First-principles data

compound & symmetry & functional & remark & mixing enthalpy with respect to Amm2 BaSrPdAg and Amm2 BaCaPdAg [meV per atom] \\
\hline
Ba3Sr2CaPd3Ag3 & C2 & LDA & doubtful: it includes the strain energy of another functional's geometry & 1.285 \\
Ba3SrCa2Pd3Ag3 & C2 & LDA & doubtful: it includes the strain energy of another functional's geometry & 1.138 \\